First-principles data

B2GP-PLYP-D3(BJ)//ωB97X-D3(BJ) gives the dissociative attachment process e + ZrCl2Br → Br + ZrCl2⁻ in the gas phase (remark: not checked against measurements) a 0 K thermochemical threshold energy of 3.19 eV.
B2GP-PLYP-D3(BJ)//ωB97X-D3(BJ) gives Cl⁻ formation from gaseous HfH3Cl by electron-induced ion-pair dissociation, leaving HfH3⁺ (remark: not checked against measurements) a 0 K thermochemical threshold energy of 9.44 eV.
CCSD(T)//ωB97X-D3(BJ) gives the gas-phase dissociative electron attachment e⁻ + ZnCp → Zn + Cp⁻ (remark: not checked against measurements) a 0 K thermochemical threshold energy of -0.87 eV.
B2GP-PLYP-D3(BJ)//ωB97X-D3(BJ) gives the dissociative attachment process e + XeF3 → F + XeF2⁻ in the gas phase (remark: not checked against measurements) a 0 K thermochemical threshold energy of -2.66 eV.
B2GP-PLYP-D3(BJ)//ωB97X-D3(BJ) predicts that the gas-phase dissociative electron attachment e⁻ + BCl2(OSiMe3) → BCl(OSiMe3)⁻ (as loosely held pieces) + Cl (remark: not checked against measurements) has a 0 K thermochemical threshold energy of 3.93 eV.
ωB97M-V//ωB97X-D3(BJ) gives the gas-phase dissociative ionization e⁻ + NiHCl → NiCl + H⁺ + 2 e⁻ (remark: not checked against measurements; an electronic state is unsure) a 0 K thermochemical threshold energy of 15.80 eV.
r2SCAN-D4//ωB97X-D3(BJ) gives the gas-phase dissociative electron attachment e⁻ + Se(NEtMe)(OH) → Se(OH) + NEtMe⁻ (remark: not checked against measurements) a 0 K thermochemical threshold energy of 1.55 eV.
r2SCAN-D4//ωB97X-D3(BJ) gives the gas-phase dissociative electron attachment e⁻ + CF3OCHF2 → CHF2O + CF3⁻ (parent molecule: difluoromethyl trifluoromethyl ether) (remark: not checked against measurements) a 0 K thermochemical threshold energy of 2.60 eV.
r2SCAN-D4//ωB97X-D3(BJ) gives the gas-phase dissociative ionization e⁻ + SiBr(NMe2) → SiBr + NMe2⁺ + 2 e⁻ (remark: not checked against measurements; a ground state's spin is unsure; the ion is taken intact, though it has a lower isomer) a 0 K thermochemical threshold energy of 12.36 eV.
PBE0-D3(BJ)//ωB97X-D3(BJ) predicts that the gas-phase ion-pair formation e⁻ + MoO2EtCl → MoO2Cl⁻ + C2H5⁺ + e⁻ (remark: not checked against measurements; a ground state's spin is unsure) has a 0 K thermochemical threshold energy of 8.50 eV.
B2GP-PLYP-D3(BJ)//ωB97X-D3(BJ) gives the gas-phase dissociative electron attachment e⁻ + ZnMe(hfac) → Zn(hfac) + CH3⁻ (hfac: hexafluoroacetylacetonato) (remark: not checked against measurements) a 0 K thermochemical threshold energy of 3.14 eV.
CCSD(T)//ωB97X-D3(BJ) gives dissociative electron attachment to gas-phase PH2Br yielding H⁻ and PHBr (remark: not checked against measurements) a 0 K thermochemical threshold energy of 2.54 eV.